Compound; Method; Average volume of lanthanum atoms by Bader partitioning [Å^3]; Average volume of zinc atoms by Bader partitioning [Å^3]; Average volume of platinum atoms by Bader partitioning [Å^3]; Average volume of oxygen atoms by Bader partitioning [Å^3]
double perovskite La2O6PtZn; r2SCAN; 17.6; 8.2; 12.2; 11.8